Computed values

crystal & symmetry & system & method & remark & maximum zone-center phonon frequency (no LO-TO splitting) [cm⁻¹] & lab value \\
\hline
B3 AlP & - & - & r2SCAN & without LO-TO splitting & 439 & zone-centre TO phonon 13.2 THz, or 440.3 cm⁻¹ \\
tetragonal Au$_{2}$Ga & I4/mmm & - & rev-vdW-DF2 & without LO-TO splitting & 125 & - \\
tetragonal As$_{2}$AuIn & P4/mmm & - & PBE & without LO-TO splitting & 171 & - \\
antifluorite K$_{2}$S & - & - & vdW-DF-cx & without LO-TO splitting & 168 & - \\
LaFeSi & P4/nmm & -1% uniaxial strain along [110] & PBEsol & without LO-TO splitting & 397 & - \\
cubic Cd$_{4}$KLa & F$\bar{4}$3m & - & PET-MAD-S 1.6 (machine-learned potential) & without LO-TO splitting & 149 & - \\
orthorhombic Pb$_{4}$S$_{5}$Sn & Immm & - & PET-OMAD-S (machine-learned potential) & without LO-TO splitting & 214 & - \\
rhombohedral Ba$_{3}$MnO$_{8}$V & R3m & - & SevenNet-0 (machine-learned potential) & without LO-TO splitting & 802 & - \\